a-HfO$_2$ with an OH site density of 6.7 sites/nm², trichloro(cyclopentadienyl)hafnium adsorbed on a full inhibitor layer of acetic acid (bound by AcOH + OH* → C2H3O2* + H2O; 6.7 per nm²), less one molecule per cell,, in-plane cell area 1.19 nm², pressure of the gas 10 Pa; transition-state theory on optB88-vdW//r2SCAN+rVV10 (remark: not checked against measurements; one patch of a glass that a learned potential made; with estimated vibrations); log10 θ$_{eq}$ of the intact molecule at 250 °C, neglecting reactions: -2.5
Mo(110) with a (2×1) array of threefold-coordinated O adatoms at a coverage of 0.5 ML, reaction [C4H9S]* + MoO2Cl2 → Cl* + [C4H9S]MoO2Cl at a full inhibitor layer of butanethiol (bound by BuSH → C4H9S* + ½ H2; 5.0 per nm²), less one molecule per cell,, lateral cell area: 1.82 nm²; optB88-vdW//r2SCAN+rVV10 (remark: not checked against measurements; from a constrained structure, not a true saddle; the products lie above the transition state; the reference layer relaxed to a lower form; the top may be a constrained point on the way into the layer); transition-state energy relative to the separated reactants: -0.55 eV
W(110) with a (2×1) array of threefold-coordinated O adatoms at a coverage of 0.5 ML, reaction MoCl5 → MoCl4* + Cl* at a full inhibitor layer of butanethiol (bound by BuSH → C4H9S* + ½ H2; 5.3 per nm²), less one molecule per cell,, lateral cell area: 1.70 nm²; optB88-vdW//r2SCAN+rVV10 (remark: not checked against measurements; a product has no bond to the surface, and might desorb; the reference layer relaxed to a lower form); reaction energy before product desorption, relative to the separated reactants: -1.51 eV
a-SiO$_2$ with an OH site density of 4.1 sites/nm², MoCl5 adsorbed on a full inhibitor layer of phenol (bound by phenol + OH* → C6H5O* + H2O; 4.1 per nm²), lateral cell area: 1.45 nm²; r2SCAN+rVV10 (remark: not checked against measurements; one patch of a glass that a learned potential made; the slab has a lower form); molecular adsorption energy (negative if bound): -0.69 eV
Cu2O(100) with 5.6 bridging OH per nm² (a model of copper's native oxide), carrying the product of Ru(C6H6)(chd) → C12H13Ru* + H* (by C-H scission, and then H2O leaves to the gas, taking the surface's OH with it), reaction Ru(chd)(C6H5)* + H2 → Ru(C6H5)(H2)* + chd (with the co-reactant's H-H bond parted), in-plane cell area 1.43 nm², pressure of the gas 10 Pa; transition-state theory on r2SCAN+rVV10 (remark: not checked against measurements; the precursor's own reaction is doubtful; with estimated vibrations); k$_B$ T² d ln k$_{des}$/dT for the gaseous product at 250 °C: 0.65 eV; log10 of the prefactor of desorption of the gaseous product in s⁻¹ at 250 °C: 16.2; log10 k$_{des}$ (k$_{des}$ in s⁻¹) for the gaseous product at 250 °C: 9.9
bare TiN(100) surface, MoO2Cl2 adsorbed on a full inhibitor layer of methanesulfonic acid (bound by MeSO3H → CH3SO3* + ½ H2; 5.6 per nm²), in-plane cell area 1.78 nm², pressure of the gas 10 Pa; transition-state theory on rev-vdW-DF2//r2SCAN+rVV10 (remark: not checked against measurements; its electronic state is in doubt; with estimated vibrations); log10 θ$_{eq}$ of the intact molecule at 400 °C, neglecting reactions: -10.7
bare Ru(0001), reaction CH3S* + H2 → MeSH + H* at a full inhibitor layer of methanethiol (bound by MeSH → CH3S* + ½ H2; 6.3 per nm²), 1.57 nm² cell, gas at 10 Pa; transition-state theory on r2SCAN+rVV10 (remark: this method missed its lab check on layers' densities and losses); log10 k$_{des}$ (k$_{des}$ in s⁻¹) for the gaseous product at 250 °C: 7.4; log10 of the reaction probability at 250 °C: -11.2
bare Cu(110), reaction [C6H6N]* + MoCl5 → Cl* + [C6H6N]MoCl4* at a full inhibitor layer of aniline (bound by aniline → C6H6N* + ½ H2; 3.7 per nm²), 1.08 nm² cell; r2SCAN+rVV10 (remark: an unconfirmed saddle); length of the reacting Mo–N bond in the transition-state structure: 2.78 angstrom; length of the reacting Mo–Cl bond in the transition-state structure: 2.52 angstrom; length of the reacting Cl–Cu bond in the transition-state structure: 3.16 angstrom; length of the reacting N–Cu bond in the transition-state structure: 2.11 angstrom
hydroxylated rutile SnO2(110), with 4.7 terminal OH and 4.7 bridging OH per nm², reaction O-H* + MoCl5 → O-MoCl4* + HCl, 1.29 nm² cell, gas at 10 Pa; transition-state theory on r2SCAN+rVV10 (remark: not checked against measurements; other bonds change too; sensitive to the slab's thickness); k$_B$ T² d ln k$_{des}$/dT for the gaseous product at 250 °C: 0.23 eV; log10 of the prefactor of desorption of the gaseous product in s⁻¹ at 250 °C: 14.5; log10 k$_{des}$ (k$_{des}$ in s⁻¹) for the gaseous product at 250 °C: 12.3
model ruthenium native oxide, disordered RuO$_2$ on Ru(0001), OH density 3.8 per nm², reaction O-H* + Ta(NMe2)5 → O-Ta(NMe2)4* + HNMe2 (Ta(NMe2)5 = pentakis(dimethylamido)tantalum), lateral cell area: 1.57 nm²; r2SCAN+rVV10 (remark: not checked against measurements; its electronic state is in doubt; one patch of a glass that a learned potential made); ΔE$_{rxn}$ (separated reactants → separated products): -2.43 eV; by-product desorption energy: 0.40 eV
a-MoO$_3$ surface (4.1 OH nm⁻²) representing the native oxide of molybdenum, bis(ethylcyclopentadienyl)ruthenium adsorbed on a full inhibitor layer of acetic acid (bound by AcOH + OH* → C2H3O2* + H2O; 4.1 per nm²), lateral cell area: 1.46 nm²; r2SCAN+rVV10 (remark: not checked against measurements; a structure isn't fully relaxed; its electronic state is in doubt; one patch of a glass that a learned potential made; the reference layer relaxed to a lower form); molecular adsorption energy (negative if bound): -0.70 eV
wurtzite CoO(0001) with 5.7 bridging OH per nm² (a model of cobalt's native oxide), reaction MoCl5 → MoCl4* + Cl* at a full inhibitor layer of butylphosphonic acid (bound by BuPO3H2 → PC4H10O3* + H*; 2.8 per nm²), less one molecule per cell,, 1.40 nm² cell; r2SCAN+rVV10 (remark: not checked against measurements; from a constrained structure, not a true saddle; its electronic state is in doubt); transition-state energy relative to the separated reactants: -2.34 eV; activation energy from the adsorbed state: 0.12 eV; TS energy on the inhibited surface relative to that on the uninhibited surface, each at its best site: 1.74 eV